Computed values

At the DFT-HSE06 level, a neutral O monovacancy (next to 2 Hf and 1 Nb) in Hf2 Nb1 O8 Ti1 [No. 65] (24-atom cell) (remark: doubtful: the cell's symmetry or starting geometry may have kept it from a lower structure) shows a calculated widest band gap in the vicinity of the Fermi level of 2.275 eV, a calculated HOMO-LUMO gap of 0.287 eV and a maximum site-projected spin moment of 0.533 Bohr magnetons.

According to EV93, ordered In<sub>0.375</sub>Ga<sub>0.125</sub>Al<sub>0.5</sub>As [No. 8] has a calculated widest band gap in the vicinity of the Fermi level of 1.192 eV and a calculated HOMO-LUMO gap of 1.192 eV.

According to WC, rhombohedral bismuth ferrite [No. 161] has a calculated widest band gap in the vicinity of the Fermi level of 1.028 eV and a calculated HOMO-LUMO gap of 1.028 eV.

According to HSE06+D3(BJ), a Ta substitutional on In (site 2 of 2) in 3R-indium monoselenide (1 in 14) (remark: doubtful: this method may have relaxed the cell to another structure than the given one) has a calculated widest band gap in the vicinity of the Fermi level of 0.823 eV and a calculated HOMO-LUMO gap of 0.823 eV. In the lab, undoped InSe (rhombohedral, R3m) shows a band gap of 1.32 eV (indirect).

According to PBE0, a neutral Au-on-Ga antisite (next to 1 Au and 4 Te) in Au1 Ga1 Te2 [No. 1] (32-atom cell) (remark: doubtful: the k-mesh, or the interpolation on it, may be too coarse) has a calculated widest band gap in the vicinity of the Fermi level of 0.635 eV and a calculated HOMO-LUMO gap of 0.188 eV.

According to DFT-HSE06, an In substitutional on Bi in bismuth oxyselenide [No. 139] (1 in 10) has a calculated widest band gap in the vicinity of the Fermi level of 1.401 eV and a calculated HOMO-LUMO gap of 1.401 eV.

According to DD-RSH-CAM, neutral F in an interstitial position in Al1 Mg1 O4 Sc1 [No. 74] (28-atom cell) has a calculated widest band gap in the vicinity of the Fermi level of 5.487 eV, a calculated HOMO-LUMO gap of 5.487 eV, a net spin magnetization integrated over the cell of 1 Bohr magnetons and a maximum site-projected spin moment of 0.526 Bohr magnetons.

At the DFT-PBEsol level, FrKAu4P2 [I-4m2] shows a calculated widest band gap in the vicinity of the Fermi level of 0.792 eV and a calculated HOMO-LUMO gap of 0.792 eV.

At the DFT (LDA) level, Cl2 Cs2 F4 Pt1 [No. 139] shows a calculated widest band gap in the vicinity of the Fermi level of 1.789 eV and a calculated HOMO-LUMO gap of 1.789 eV.

At the AM05 level, a neutral Ag-on-Te antisite (4-fold site) in Ag1 Sc1 Te2 [No. 160] (28-atom cell) shows a calculated widest band gap in the vicinity of the Fermi level of 0.684 eV and a calculated HOMO-LUMO gap of 0.000 eV.

According to DFT-HSE06, F substituting for O in AlNbO4 [F-43m] (1 in 16) has a calculated widest band gap in the vicinity of the Fermi level of 4.839 eV, a calculated HOMO-LUMO gap of 1.032 eV and a net spin magnetization integrated over the cell of 1 Bohr magnetons.

According to DFT-HSE06, As4 B1 Ga1 In2 [No. 25] has a calculated widest band gap in the vicinity of the Fermi level of 0.537 eV and a calculated HOMO-LUMO gap of 0.537 eV.